First-principles data

## bare Au(111), ordered monolayer of the alcohol C8H18O (R-OH → RO* + ½ H2, R = octyl), 4.58 molecules per nm², 1 per cell
rev-vdW-DF2 results
remark: not checked against measurements; without the herringbone reconstruction
per-molecule reaction energy ΔEr (from the uncoated surface and gaseous reactant, ΔEr < 0 favorable): 0.23 eV
area-normalised energy of reaction between the uncoated substrate and the vapour (negative when exothermic): 1.0 eV/nm²
substrate work function before coating: 5.44 eV

## unfunctionalized RuAl(110), ordered monolayer of the alcohol C10H5F17O (R-OH → RO* + ½ H2, R = 1H,1H,2H,2H-perfluorodecyl), 3.19 molecules per nm², 2 per cell
BEEF-vdW on rev-vdW-DF2 geometries results
remark: not checked against measurements; r2SCAN+rVV10's magnetism here may be an artefact
per-molecule reaction energy ΔEr (from the uncoated surface and gaseous reactant, ΔEr < 0 favorable): -1.63 eV
substrate work function before coating: 4.91 eV

## bare Ni(111), ordered monolayer of the phosphonic acid C6H7O3P (R-PO(OH)2 → RPO3* + H2, R = phenyl), 3.85 molecules per nm², 2 per cell
optB88-vdW on rev-vdW-DF2 geometries results
remark: not checked against measurements
per-molecule reaction energy ΔEr (from the uncoated surface and gaseous reactant, ΔEr < 0 favorable): -1.42 eV

## bare Ir(111) surface, ordered monolayer of the carboxylic acid C7H5F9O2 (R-COOH → RCOO* + ½ H2, R = 1H,1H,2H,2H-perfluorohexyl), 3.14 molecules per nm², 2 per cell
optB88-vdW on rev-vdW-DF2 geometries results
remark: not checked against measurements; a thicker slab probably binds a little more strongly
per-molecule reaction energy ΔEr (from the uncoated surface and gaseous reactant, ΔEr < 0 favorable): -1.47 eV

## 4H-SiC(0001), with one OH on each top Si atom, ordered monolayer of the aminosilane C15H33NSi (O-H* + R-SiMe2(NMe2) → O-SiMe2R* + HNMe2, R = undec-10-enyl), 3.05 molecules per nm², 1 per cell
rev-vdW-DF2 results
remark: not checked against measurements; on the hexagonally stacked one of this polytype's two terraces; the reference surface relaxed to a lower form
per-molecule reaction energy ΔEr (from the uncoated surface and gaseous reactant, ΔEr < 0 favorable): -0.85 eV
area-normalised energy of reaction between the uncoated substrate and the vapour (negative when exothermic): -2.6 eV/nm²

## bare Rh(111), ordered monolayer of the thiol C11H24OS (R-SH → RS* + ½ H2, R = 11-hydroxyundecyl), 4.6 molecules per nm², 2 per cell
r2SCAN+rVV10 on rev-vdW-DF2 geometries results
remark: not checked against measurements
per-molecule reaction energy ΔEr (from the uncoated surface and gaseous reactant, ΔEr < 0 favorable): -3.15 eV
substrate work function before coating: 5.25 eV

## pristine (10-10) surface of wurtzite ZnO, ordered monolayer of the thiol C6H5F9S (R-SH → RS* + H*, R = 1H,1H,2H,2H-perfluorohexyl, H* on a surface anion), 2.98 molecules per nm², 1 per cell
rev-vdW-DF2 results
remark: not checked against measurements
per-molecule reaction energy ΔEr (from the uncoated surface and gaseous reactant, ΔEr < 0 favorable): -2.32 eV
area-normalised energy of reaction between the uncoated substrate and the vapour (negative when exothermic): -6.9 eV/nm²

## bare Al(111), ordered monolayer of the thiol C7H8S (R-SH → RS* + ½ H2, R = benzyl), 3.63 molecules per nm², 1 per cell
BEEF-vdW on rev-vdW-DF2 geometries results
remark: not checked against measurements; a thicker slab binds a little more weakly
per-molecule reaction energy ΔEr (from the uncoated surface and gaseous reactant, ΔEr < 0 favorable): -1.33 eV